indium gallium zinc oxide [P2/m], Sn incorporated on the Ga sublattice complexed with an interstitial H atom, ordered cation arrangement, net magnetization 1 μB (q = +1), 0 μB (q = 0), local-minimum rather than ground-state structure for q = +1; DD-r2SCAN (remark: one charge is never the lowest (negative U); the pair isn't bound at some charges; such values missed their lab check); Eem^vert (e⁻ capture, initial q = +1) 0.42 eV; vertical photoionization energy for electron emission from charge state 0 3.51 eV; vertical luminescence energy for valence-band hole capture, initial defect charge 0 0.57 eV; vertical optical ionization energy, hole to the valence band, initial charge state +1 3.66 eV
an extra Co atom in hydrogenated amorphous silicon carbide (SiC:H) with 42% H, mean over cells' lowest sites; PBEsol on r2SCAN geometries (remark: not checked against measurements; the glass is a bond-switching model; this method may prefer other sites; charge or spin leaves the guest in some cells; inside a band); transition level ε(+2/+1) measured from the VBM -0.41 eV